Formula	Space group	Case	Functional	Remark	Result
TiSi2	No. 70	nitrogen displaced off-center from the titanium lattice site, a < b < c	GGA-PBEsol	not checked against measurements	formation energy relative to that of N's most stable site (extreme Ti-rich limit, where a native defect costs no energy) 3.59 eV; formation energy relative to that of N's most stable site (extreme Si-rich limit, where a native defect costs no energy) 0.07 eV; formation energy relative to that of N's most stable site (chemical potentials midway between their two extremes) 1.83 eV
gas-phase reaction Mo((CH3)3CN)2(N(CH3)2)2 → Mo((CH3)3CN)2(N(CH3)2) + N(CH3)2	-	-	RPBE//PBE0-D3(BJ)	not checked against measurements	reaction enthalpy at 298 K 257.5 kJ/mol